Simulation summary

compound & system & functional & remark & effective correlation energy U (charge +1) [eV] \\
\hline
vacancy on the Si sublattice near the nitrided SiO2/4H-SiC interface on the polar faces & 0.6 Å into the 4H-SiC from interface 1, the Si face, (0001), of 4H-SiC against nitrided SiO2, at a site bonded to 3 C + 1 N & hybrid DFT (HSE06) & one site in one model; the defect moves or rebonds away from this site; this method missed its lab check & 0.48 \\